DFT results

Q: What does PBEsol give for Si: silicon with 1 Na added and 3 Si removed, in charge state −1, structure 94542d?
A: The energy relative to the initial configuration is -1.60 eV.